First-principles data

Cu₈Sn₃MoSe₄S₈ in Cm by r2SCAN (remark: the magnetic order is undecided) => maximum on-site magnetic moment 1.13 μB, Js 0.05 T, lowest energy among non-FM spin configurations, referenced to FM -8 meV per magnetic atom
La₄Pd₃Bi₈ in P4̄m2 by r²SCAN+rVV10 => enthalpy of formation -0.8 eV/atom
Ta₃Nb₂Ru in C2/m by r2SCAN => mass per unit volume 13.37 g/cm3, ΔE vs. competing phases 37 meV atom⁻¹, cohesive energy 7.36 eV/atom, D(EF) 0.62 per eV per atom
Gd₃FeO₆ in Cmc2₁ by r²SCAN+U => enthalpy of formation -3.3 eV/atom
3C-germanium carbide by HSE06 with spin-orbit coupling where it matters, at 300 K => density of states effective mass of holes calculated with the HSE06 hybrid functional 1.28 m₀
Cu₂HgGeTeS₃ in Cm by HSE06 => computed smallest direct band-gap energy Eg,dir 0.85 eV, computed band-gap energy (incl. SOC) 0.79 eV
PrPt₃Cu₂ in P6/mmm by RPBE => DFT-RPBE CO adsorption energy -1.58 eV
CuGePSe in R3m by r2SCAN => enthalpy of formation -0.2 eV/atom